First-principles data

rev-vdW-DF2 gives the reaction NH* → H* + N* on Si-terminated C49-TiSi2(021) (axes a < c < b) (remark: this method missed its lab check) an activation barrier from the adsorbed reactant of 1.33 eV.
CCSD(T)//ωB97X-D3(BJ) predicts that the gas-phase DEA channel InCl₃(CO) + e⁻ → InCl₃⁻ + CO (remark: not checked against measurements) has a thermochemical threshold energy at 0 K of -2.06 eV.
ωB97M(2)//PBE0-D3(BJ) gives the gas-phase reaction In(vinyl)3 → In(vinyl)2 + vinyl (remark: not checked against measurements) a bond dissociation enthalpy at 298 K of 309.3 kJ/mol.
HSE06 on r2SCAN+rVV10 geometries predicts that the 8-formula-unit SrTiO₃ perovskite supercell with 2 Hf substituted for Ti (one quasi-random cell, stress-free) (remark: not checked against measurements) has an energy relative to 0.75 perovskite SrTiO3 + 0.25 perovskite SrHfO3 of 56.6 meV per formula unit.
HSE06 ΔSCF on r2SCAN geometries gives an O atom (neighbours Ga at 1.80 Å (which has 4 O), Zn at 1.91 Å (4 O), In at 2.18 Å (5 O)) in amorphous InGaZnO4 (defect-free, quenched sample 1) (remark: not checked against measurements; a learned potential made the glass) a core-level O 1s binding-energy shift (relative to its element's mean in the defect-free film) of 0.14 eV.
r²SCAN predicts that Si on Ga's site in zinc-blende GaAs (F-43m) (charge +1) has a distance from Si to As (the 4 nearest As) of 2.40 Å and a stretching force constant between Si and As (the 4 nearest As) of 6.3 eV/Å².
r2SCAN+rVV10 gives a pseudomorphic Hf overlayer on clean TiC(100) (remark: this method missed its lab check on wetting) an energy per atom to add monolayer 1 from the unstrained bulk metal (negative if it wets) of 0.12 eV, an energy per atom to add monolayer 2 from the unstrained bulk metal of -0.28 eV, an energy per atom to add monolayer 3 from the unstrained bulk metal of 0.18 eV, a change in surface energy from the first monolayer, against the bulk metal of 0.21 J/m² and a binding energy per atom of the first monolayer against free atoms (positive if bound) of 6.56 eV.
scalar-relativistic r2SCAN gives a free pair of neutral phosphorus and cesium atoms (lowest electronic state found) an energy of the next electron configuration found above the lowest (2.2 Å apart) of 0.64 eV, an energy of the next electron configuration found above the lowest (2.4 Å apart) of 0.22 eV and an energy of the next electron configuration found above the lowest (2.6 Å apart) of 0.60 eV.
ωB97X-D3(BJ) gives the transition state of the gas-phase abstraction NbCl5 + CH3 → NbCl4 + CH3Cl (doublet path) a magnitude of the imaginary frequency of 493 cm-1, a Nb-C distance (additional bond between the two reactants) of 4.05 Å, a Nb-C Mayer bond order (additional bond between the two reactants) of 0.16, a total Hirshfeld charge on the first reactant's atoms of -0.08 e and a net spin population on the first reactant's atoms of 0.31.
ωB97M-V//ωB97X-D3(BJ) gives gaseous Ir(CO)3 (name: tricarbonyliridium) a change in the cation's energy on relaxing from the neutral's geometry of -0.39 eV and a change in the anion's energy on relaxing from the neutral's geometry of -0.64 eV.
r2SCAN+rVV10 gives tetragonal (P4mm) PbZr₀.₅Ti₀.₅O₃(001) sandwiched between VO₂-terminated SrVO₃(001) electrodes under short-circuit conditions (17 cation planes thick, ending in PbO, ordered alloy, cubic perovskite SrVO3 strained to fit the film, abrupt single-domain model) (remark: this method missed its lab check; sensitive to spin; a band edge is near the Fermi level in r2SCAN+rVV10, so carriers may spill into the film; includes any change in the interface's bonding) a change in the electron barrier on polarization switching (pointing away from the electrode minus toward it) of 1.25 eV, a change in the electron barrier on polarization switching (pointing away from the electrode minus toward it, scaled to a thick film) of 1.43 eV and an effective screening length of 0.075 Å.
r2SCAN on HSE06 geometries predicts that the C interstitial in AlN (charge 0, spin 1, about Cs symmetry, nucleus: N with 4 Al at 1.86 to 1.90 Å, 2.98 Å from the atom with the most spin, mean of 2 alike) (remark: the ground state is unsure) has a quadrupole coupling eQVzz/h of ¹⁴N of -0.45 MHz and a net spin on the atom (in its Voronoi cell) of 0.030 electrons.
transition-state theory on r2SCAN+rVV10 predicts that the reaction C2H5S* + H2 → EtSH + H* at a full inhibitor layer of ethanethiol (bound by EtSH + OH* → C2H5S* + H2O; 4.5 per nm²) on non-crystalline Al₂O₃ with 7.2 surface OH groups per square nanometer (1.11 nm² cell, gas at 10 Pa) (remark: this method missed its lab check on layers' densities and losses; one patch of a glass that a learned potential made; the slab has a lower form) has a Arrhenius activation energy of desorption of the gaseous product (250 °C) of 0.62 eV, a log10 of the prefactor of desorption of the gaseous product in s⁻¹ (250 °C) of 16.6 and a log10 of the rate constant of desorption of the gaseous product in s⁻¹ (250 °C) of 10.7.
optB88-vdW//rev-vdW-DF2 gives H₂* on Si-terminated NiSi₂(111) (remark: the same calculation in rev-vdW-DF2 missed its lab check on binding energies) a harmonic free energy of adsorption at 10 Pa (200 °C) of 0.60 eV, a harmonic free energy of adsorption at 10 Pa (300 °C) of 0.72 eV and a harmonic free energy of adsorption at 10 Pa (400 °C) of 0.85 eV.
rev-vdW-DF2 predicts that CH3NC(CH3)NCH adsorbed on Al/Co-terminated CoAl(110) (remark: this method missed its lab check) has a formation energy (against CH4(g), NH3(g) and H2(g)) of 3.47 eV.
rev-vdW-DF2//r2SCAN+rVV10 gives the reaction Ru(dmbd)(CO)3 → Ru(CO)3* + dmbd* (Ru(dmbd)(CO)3 = tricarbonyl(2,3-dimethylbutadiene)ruthenium) at a full inhibitor layer of butylphosphonic acid (bound by BuPO3H2 → PC4H10O3* + ½ H2; 5.6 per nm²), less one molecule per cell, on clean TiN (100) facet (1.78 nm² cell) (remark: not checked against measurements; a surface atom is drawn up, over an unknown barrier; its electronic state is in doubt; the top may be a constrained point on the way into the layer) a transition-state energy (relative to the separated reactants) of 7.80 eV and a shift of the transition-state energy by the inhibitor (inhibited less uninhibited surface, each at its best site) of 8.29 eV.
rev-vdW-DF2//r2SCAN+rVV10 gives the reaction BuSH → SBu* + H* (by S-H scission, on the surface's metal atoms; BuSH = butanethiol) on Cu(100), with half a layer of Cl in fourfold hollows (c(2×2)) (1.01 nm² cell) (remark: r2SCAN+rVV10 missed its lab check on barriers; other bonds change too) an activation barrier (from the adsorbed state) of 1.55 eV and a transition-state energy (relative to the separated reactants) of 1.16 eV.
LAK with a full core hole on r2SCAN geometries predicts that the O atom (of those within 4 Å) whose 1s level changes most at an O vacancy (charge +2) in amorphous oxide with a metal composition of In:Ga:Zn = 2:1:1 (remark: such values missed their lab check; a learned potential made the glass; some sites aren't minima in HSE06; some sites include a lasting rearrangement of the glass) has a shift of the centroid of the O K-edge absorption (relative to the same atom without the defect, mean over 16 sites) of -0.05 eV, a shift of the centroid of the O K-edge absorption (relative to the same atom without the defect, lowest of 16 sites) of -0.42 eV, a shift of the centroid of the O K-edge absorption (relative to the same atom without the defect, highest of 16 sites) of 0.56 eV and a scatter (1σ) of the shift of the centroid of the O K-edge absorption (over 16 sites) of 0.27 eV.
r²SCAN gives Nb on the Si site in 4H-SiC (#186) (on the quasi-cubic site of Si, net spin 0 μB at charge +1 and 1 μB at charge 0) (remark: such values missed their lab check) an emission width at 0 K (electron capture at charge +1) of 0.32 eV and an emission width at 0 K (hole capture at charge 0) of 0.35 eV.
ωB97M-V//ωB97X-D3(BJ) gives the gas-phase dissociative electron attachment e⁻ + SiMe2(iBu) → SiMe(iBu) + CH3⁻ (remark: not checked against measurements) a thermochemical threshold energy at 0 K of 2.51 eV.
RPBE//rev-vdW-DF2 gives the loss of one H atom from adsorbed CH₃NH to the Hf/N-terminated HfN(100) surface, leaving CH₂NH* and H* (remark: not checked against measurements; the program warned about an electronic state) a reaction energy (each species adsorbed separately) of 0.08 eV.
ωB97X-D3(BJ) predicts that gaseous AuCl3⁺ (doublet, rearranged, cation of: gold trichloride) has a zero-point energy of 0.090 eV.
r2SCAN on HSE06 geometries gives Cl on C's site in C (Fd-3m) (charge -2, spin 1/2, about Cs symmetry, nucleus: C with 3 C at 1.48 to 1.49 Å and 1 Cl at 2.06 Å, with the most spin) a net spin on the atom (in its Voronoi cell) of 0.510 electrons.
detailed balance with unit sticking on optB88-vdW//rev-vdW-DF2 gives CpH/Ru(101̄1) (remark: the same calculation in rev-vdW-DF2 missed its lab check on binding energies; some starts fell apart, so it may be short-lived) a log10 of the desorption rate constant in s⁻¹ (200 °C) of -8.5, a log10 of the desorption rate constant in s⁻¹ (300 °C) of -3.8 and a log10 of the desorption rate constant in s⁻¹ (400 °C) of -0.6.